{"formula": "Zr₃YF₁₅", "sg": "P1̄, No. 2", "xc": "r²SCAN", "formation energy [eV/atom]": -4.14}
{"formula": "Al₁₀Mn₂U", "sg": "Cmcm, No. 63", "xc": "r²SCAN", "field gradient Vzz (Mn) [×10²¹ V/m²]": 1.29, "field gradient's asymmetry (Mn)": 0.39, "quadrupole coupling size (Mn) [MHz]": 10.3, "highest NQR line (Mn) [MHz]": 3.00}